Simulation summary

When V substituting for Ti in amorphous Ti₄₇N₃₃O₂₀ (mean over sites) is calculated with PBEsol on r2SCAN geometries (remark: not checked against measurements; a learned potential made the glass; sites were chosen for an easy hop of the host's atom), the binding energy with an adjacent titanium vacancy, positive when binding is favorable is -0.14 eV, the energy barrier for hopping into an adjacent Ti vacancy is 1.18 eV and the Q − Q_self for the vacancy hop, with Ti as the self-diffusing atom (barrier difference less binding) is 0.28 eV.

We ran PBEsol on r2SCAN geometries on Cu substituting for Ti in amorphous Ti₄₂Si₈N₅₀ (mean over sites) (remark: not checked against measurements; a learned potential made the glass; some hops differ from the host atom's; sites were chosen for an easy hop of the host's atom) and found that its binding energy with an adjacent titanium vacancy, positive when binding is favorable is 0.25 eV.

When Si substituting for Ti in amorphous TiSi (mean over sites) is calculated with RPBE on r2SCAN geometries (remark: not checked against measurements; a learned potential made the glass; some hops differ from the host atom's; only 2 sites gave a value; sites were chosen for an easy hop of the host's atom), the binding energy with an adjacent titanium vacancy, positive when binding is favorable is -0.25 eV.

We ran PBEsol on r2SCAN geometries on In on Ti's site in amorphous Ru50Ti50 (mean over sites) (remark: not checked against measurements; a learned potential made the glass; only 1 site gave a value; sites were chosen for an easy hop of the host's atom) and found that its binding energy with an adjacent titanium vacancy, positive when binding is favorable is 0.04 eV and its energy barrier for hopping into an adjacent Ti vacancy is 1.15 eV.